Relaxed structures from a DFT study of COOH adsorbed on Rh(211) precovered with 5.6 CO per nm²

They can include metastable forms and reference structures, such as a clean host or a free molecule. Learned potentials proposed many of the starting structures, and made any amorphous part.

A slab (C7HO8Rh72), relaxed in rev-vdW-DF2 with the first 36 atoms held:
88
Lattice="10.4379 0 0 -2.0876 10.227 0 0 0 25" pbc="T T F"
Rh 9.394 0.852 6
Rh 7.307 2.557 6
Rh 5.219 4.261 6
Rh 3.131 5.966 6
Rh 1.044 7.67 6
Rh -1.044 9.375 6
Rh 3.479 0 6.778
Rh 1.392 1.704 6.778
Rh -0.696 3.409 6.778
Rh 7.654 5.114 6.778
Rh 5.567 6.818 6.778
Rh 3.479 8.523 6.778
Rh 5.915 0.852 7.556
Rh 3.827 2.557 7.556
Rh 1.74 4.261 7.556
Rh -0.348 5.966 7.556
Rh 8.002 7.67 7.556
Rh 5.915 9.375 7.556
Rh 0 0 8.334
Rh 8.35 1.704 8.334
Rh 6.263 3.409 8.334
Rh 4.175 5.114 8.334
Rh 2.088 6.818 8.334
Rh 0 8.523 8.334
Rh 2.436 0.852 9.112
Rh 0.348 2.557 9.112
Rh 8.698 4.261 9.112
Rh 6.611 5.966 9.112
Rh 4.523 7.67 9.112
Rh 2.436 9.375 9.112
Rh 6.959 0 9.89
Rh 4.871 1.704 9.89
Rh 2.783 3.409 9.89
Rh 0.696 5.114 9.89
Rh -1.392 6.818 9.89
Rh 6.959 8.523 9.89
Rh 9.386 0.838 10.646
Rh 7.301 2.549 10.639
Rh 5.208 4.249 10.64
Rh 3.118 5.955 10.643
Rh 1.033 7.657 10.642
Rh -1.056 9.36 10.653
Rh 9.736 3.396 11.413
Rh 7.643 5.097 11.409
Rh 5.547 6.807 11.415
Rh 3.466 8.514 11.424
Rh 1.381 10.21 11.419
Rh 1.398 1.677 11.454
Rh 5.906 0.846 12.189
Rh 3.827 2.55 12.212
Rh 1.747 4.263 12.187
Rh -0.349 5.972 12.207
Rh 7.997 7.671 12.195
Rh 5.917 9.386 12.205
Rh 10.422 0.012 13.002
Rh 8.358 1.71 12.999
Rh 6.263 3.414 12.998
Rh 4.184 5.117 12.994
Rh 2.087 6.822 12.988
Rh -0.016 8.504 12.972
Rh 0.337 2.554 13.702
Rh 8.662 4.226 13.696
Rh 6.595 5.938 13.691
Rh 4.486 7.642 13.699
Rh 2.403 0.816 13.773
Rh 2.377 9.343 13.827
Rh 6.944 0.012 14.524
Rh 0.696 5.11 14.526
Rh 6.947 8.478 14.544
Rh 4.934 1.771 14.555
Rh 2.807 3.463 14.556
Rh 9.015 6.803 14.565
C 1.413 9.326 15.564
C 2.353 5.088 15.672
O 0.454 10.135 15.691
C 6.533 1.511 15.81
C 5.537 8.947 15.923
C -0.478 5.782 16.036
C 8.326 8.117 15.974
C 3.964 2.742 16.056
H 2.401 7.925 16.42
O 2.841 5.768 16.5
O 1.681 8.565 16.611
O 7.001 2.012 16.755
O 8.6 8.479 17.047
O 5.216 8.605 16.999
O 4.002 2.8 17.221
O -0.57 5.6 17.186

A slab (C7HO8Rh72), relaxed in rev-vdW-DF2 with the first 36 atoms held:
88
Lattice="10.4379 0 0 -2.0876 10.227 0 0 0 25" pbc="T T F"
Rh 9.394 0.852 6
Rh 7.307 2.557 6
Rh 5.219 4.261 6
Rh 3.131 5.966 6
Rh 1.044 7.67 6
Rh -1.044 9.375 6
Rh 3.479 0 6.778
Rh 1.392 1.704 6.778
Rh -0.696 3.409 6.778
Rh 7.654 5.114 6.778
Rh 5.567 6.818 6.778
Rh 3.479 8.523 6.778
Rh 5.915 0.852 7.556
Rh 3.827 2.557 7.556
Rh 1.74 4.261 7.556
Rh -0.348 5.966 7.556
Rh 8.002 7.67 7.556
Rh 5.915 9.375 7.556
Rh 0 0 8.334
Rh 8.35 1.704 8.334
Rh 6.263 3.409 8.334
Rh 4.175 5.114 8.334
Rh 2.088 6.818 8.334
Rh 0 8.523 8.334
Rh 2.436 0.852 9.112
Rh 0.348 2.557 9.112
Rh 8.698 4.261 9.112
Rh 6.611 5.966 9.112
Rh 4.523 7.67 9.112
Rh 2.436 9.375 9.112
Rh 6.959 0 9.89
Rh 4.871 1.704 9.89
Rh 2.783 3.409 9.89
Rh 0.696 5.114 9.89
Rh -1.392 6.818 9.89
Rh 6.959 8.523 9.89
Rh 9.391 0.848 10.637
Rh 7.291 2.538 10.642
Rh 3.12 5.955 10.648
Rh -1.053 9.365 10.644
Rh 5.207 4.255 10.652
Rh 1.033 7.658 10.655
Rh 1.382 1.685 11.42
Rh 9.728 3.395 11.403
Rh 7.633 5.107 11.412
Rh 5.55 6.807 11.43
Rh 3.472 8.51 11.425
Rh 1.373 10.216 11.432
Rh 5.913 0.849 12.216
Rh 3.834 2.557 12.191
Rh 1.739 4.265 12.195
Rh -0.348 5.966 12.191
Rh 8.002 7.675 12.205
Rh 5.913 9.371 12.19
Rh 8.364 1.722 12.985
Rh 6.257 3.388 13.015
Rh 4.174 5.088 13.009
Rh 2.077 6.833 12.998
Rh -0.011 8.519 13.001
Rh -2.085 10.223 12.993
Rh 0.31 2.537 13.684
Rh 8.684 4.245 13.688
Rh 6.587 5.903 13.696
Rh 2.414 9.355 13.685
Rh 4.479 7.63 13.845
Rh 2.393 0.822 13.854
Rh 4.878 1.658 14.511
Rh 2.706 3.414 14.462
Rh 9.038 6.795 14.544
Rh 6.967 8.528 14.528
Rh 7.073 0.101 14.587
Rh 0.701 5.148 14.569
C 4.157 7.269 15.63
C 6.549 1.645 15.728
C 6.66 10.133 15.68
C 2.61 0.884 15.832
C 0.178 6.662 15.807
C 1.905 4.407 16.011
C 7.87 7.507 16.03
O 3.759 1.196 16.258
H 0.807 0.463 16.389
O 9.35 0.478 16.522
O 6.855 2.307 16.639
O 3.975 7.043 16.744
O 0.599 7.234 16.736
O 1.711 0.614 16.755
O 2.089 4.426 17.165
O 7.729 7.377 17.184

A slab (C7HO8Rh72), relaxed in rev-vdW-DF2 with the first 36 atoms held:
88
Lattice="10.4379 0 0 -2.0876 10.227 0 0 0 25" pbc="T T F"
Rh 9.394 0.852 6
Rh 7.307 2.557 6
Rh 5.219 4.261 6
Rh 3.131 5.966 6
Rh 1.044 7.67 6
Rh -1.044 9.375 6
Rh 3.479 0 6.778
Rh 1.392 1.704 6.778
Rh -0.696 3.409 6.778
Rh 7.654 5.114 6.778
Rh 5.567 6.818 6.778
Rh 3.479 8.523 6.778
Rh 5.915 0.852 7.556
Rh 3.827 2.557 7.556
Rh 1.74 4.261 7.556
Rh -0.348 5.966 7.556
Rh 8.002 7.67 7.556
Rh 5.915 9.375 7.556
Rh 0 0 8.334
Rh 8.35 1.704 8.334
Rh 6.263 3.409 8.334
Rh 4.175 5.114 8.334
Rh 2.088 6.818 8.334
Rh 0 8.523 8.334
Rh 2.436 0.852 9.112
Rh 0.348 2.557 9.112
Rh 8.698 4.261 9.112
Rh 6.611 5.966 9.112
Rh 4.523 7.67 9.112
Rh 2.436 9.375 9.112
Rh 6.959 0 9.89
Rh 4.871 1.704 9.89
Rh 2.783 3.409 9.89
Rh 0.696 5.114 9.89
Rh -1.392 6.818 9.89
Rh 6.959 8.523 9.89
Rh 9.38 0.836 10.641
Rh 3.113 5.951 10.639
Rh 1.033 7.663 10.645
Rh -1.05 9.367 10.642
Rh 7.29 2.54 10.654
Rh 5.213 4.252 10.651
Rh 1.381 1.686 11.418
Rh 9.726 3.395 11.399
Rh 7.636 5.101 11.422
Rh 5.556 6.798 11.402
Rh 3.464 8.514 11.407
Rh 1.367 10.221 11.431
Rh 5.899 0.864 12.241
Rh 3.836 2.56 12.191
Rh 1.746 4.261 12.213
Rh -0.352 5.971 12.192
Rh 8.011 7.674 12.203
Rh 5.913 9.377 12.181
Rh 10.432 0.003 12.991
Rh 8.373 1.701 12.985
Rh 4.149 5.125 12.992
Rh 2.099 6.842 13.003
Rh -0.008 8.519 13.004
Rh 6.233 3.37 13.102
Rh 0.303 2.562 13.685
Rh 4.514 7.655 13.687
Rh 2.412 9.332 13.69
Rh 2.373 0.795 13.836
Rh 8.709 4.236 13.753
Rh 6.559 5.949 13.757
Rh 4.842 1.598 14.543
Rh 2.73 3.426 14.474
Rh -1.367 6.835 14.543
Rh 6.949 8.523 14.523
Rh 7.014 0.02 14.56
Rh 0.753 5.209 14.576
C 6.923 4.22 14.857
C 6.587 10.114 15.681
C 2.403 1.267 15.763
C 2.38 4.947 15.755
C 0.184 6.72 15.821
O 6.765 4.02 16.017
C 7.883 7.534 16.026
C 6.1 0.951 16.054
O 3.442 1.933 16.151
H 0.72 0.573 16.403
O 9.238 0.477 16.535
O 1.565 0.967 16.727
O 2.914 5.373 16.701
O 0.579 7.288 16.763
O 6.107 1.091 17.21
O 7.759 7.405 17.181
